Simulation summary

Calculations on Zr substituting for Ta (Zr_{Ta}) (15-fold site) in Ir₆Ta₇ (R3̄m) (1 in 28) with PBEsol yield a density of states N(E) averaged over approximately E_F ± 0.4 eV of 0.822 states/eV per atom.
Calculations on the (110) surface of Hf2PdCu (P4/mmm) (9.2 Å film) with PBEsol+DMFT yield a maximum PM-phase persistent d-shell moment of 0.028 μB, a largest unscreened (instantaneous) d-shell local moment of 0.846 μB and a QP mass enhancement of 1.004.